Computed values

Q: What does HSE06 give for In<sub>2</sub>Al<sub>2</sub>BP<sub>5</sub> (Cm, monoclinic) (+1.2% biaxial strain in the (010) plane)?
A: The atomic volume is 20.5 Å^3/atom.